formula & symmetry & system & theory & remark & result \\
\hline
CsCl-type NiAl & - & point defect Ga(Al), 12.5% Ga-doped & LDA & - & DOS within ~0.4 eV of EF 0.440 states/eV per atom \\
NiGe & - & slab cut parallel to the (100) plane, thickness ≈ 8 Å & PBEsol & - & electron work function 4.71 eV \\
SnGe2Te3 & Cm & (010) surface plane, 4.3 Å slab & PBE & - & electron affinity (EA) 4.12 eV \\
ZrCuSiP & P4/nmm & (100) surface plane, 5.3 Å slab & PBE+rVV10L & - & electron work function 4.69 eV \\
Li3TlTe3 & Pm-3m & - & r2SCAN & - & bulk modulus B0 28 GPa \\
BaCa2Sb2 & P-3m1 & (11-20) surface, 5.1 Å film & LDA & - & electron affinity (EA) 2.62 eV \\
HfZrO4 & P21/c & (010) surface plane, 9.7 Å slab & PBEsol & - & electron affinity (EA) 3.61 eV \\
BiSbSe3 & Pnma & (100) surface plane, 5.8 Å slab & PBE & - & average distance from each atom to its closest neighbor 2.706 Å; separation of the film's two opposite outermost atomic planes 5.430 Å; min. internuclear distance 2.579 Å \\
β-Si3N4 & P63/m & point defect C(N) (site 2 of 2), 12.5% C-doped & r2SCAN & - & total spin magnetic moment of the cell 1 μ_B; largest on-site spin moment 0.400 μ_B \\
GeSi9 & Cm & neutral Ge interstitial, 30-atom cell, Ge-rich & PBE & doubtful: it includes the strain energy of another functional's geometry & formation enthalpy 3.90 eV \\
PdPtS2 & P2/m & (100) surface plane, 21.4 Å slab & PBE & - & valence band maximum below the vacuum level 5.43 eV \\
NiAs-type TiS & - & (10-10) surface plane, 8.3 Å slab & r2SCAN & - & calculated band gap Eg 0.00 eV \\
Ga4Al3As7 & Cm & - & PBEsol & - & calculated maximum gap around the Fermi energy 1.121 eV; calculated E_gap (HOMO-LUMO) 1.121 eV \\
BP & P63/mmc & free-standing 2D crystal, number of layers: 2 & HSE06 & - & valence band maximum below the vacuum level 5.52 eV \\
SbAsO4 & P21/m & - & PBE+D3(BJ) & - & calculated band gap Eg 3.07 eV \\
W4Mo & Fmmm & - & PBE & - & DOS within ~0.2 eV of EF 0.477 states/eV per atom \\
PtPdGeSi & Pmn21 & (100) surface plane, 7.2 Å slab & PET-MAD-S 1.6 (machine-learned potential) & - & surface formation energy 1.36 J/m2 \\
In3Ga3S2Se4 & Cm & free-standing 2D crystal, number of layers: 2 & PBE+D3(BJ) & - & cleaving energy 0.31 J/m2 \\
AgAl3 & P2/c & (010) surface, 11.5 Å film & EAM (force field) & - & surface formation energy 1.06 J/m2 \\
LiSi2N3 & Cmc21 & (110) surface plane, 13.8 Å slab & MACE-MPA-0 (machine-learned potential) & - & surface formation energy 1.78 J/m2 \\
Pt3CoSi4 & Cm & - & PET-OMat-S (machine-learned potential) & - & Voigt–Reuss–Hill shear modulus 76.53 GPa; Young's modulus (Voigt–Reuss–Hill average) 201.0 GPa; maximum phonon frequency at Γ (simulation cell) 421.4 cm^-1; Voigt-Reuss-Hill Poisson ratio ν_VRH 0.313; polycrystalline longitudinal elastic wave velocity vl 5.081 km/s; isotropic aggregate VS 2.650 km/s \\
InAlZnO4 & R3m & (11-20) surface plane, 6.6 Å slab & PBE & - & calculated band gap Eg 1.74 eV \\
Ag2CuAl9 & P4/mmm & neutral B interstitial, 24-atom cell, from the pure elements & PBEsol & - & formation enthalpy 0.71 eV \\
Pt6TeSe10S & - & sheet & HSE06 & doubtful: it includes the strain energy of another functional's geometry & alloy formation energy referenced to the corresponding Pt3Se5S and Pt3TeSe5 sheets -0.051 meV atom⁻¹ \\